Computed values

aluminum nitride, Hf_Al-Li_Al complex, defect charge of -1 | r2SCAN (remark: such values missed their lab check, which had only other elements) | Al 2p ΔBE (initial state, defective minus perfect crystal, 2-atom average at 2.7 Å from the defect center): -0.59 eV | Al 2p XPS binding energy shift from the pristine host (initial-state approximation, one atom 3.4 Å away from the defect center): -0.79 eV | Al 2p XPS binding energy shift from the pristine host (initial-state approximation, one atom 3.6 Å away from the defect center): -0.34 eV | Al 2p ΔBE (initial state, defective minus perfect crystal, 2-atom average at 4.0 Å from the defect center): -0.84 eV | Al 2p ΔBE (initial state, defective minus perfect crystal, 2-atom average at 4.3 Å from the defect center): -0.79 eV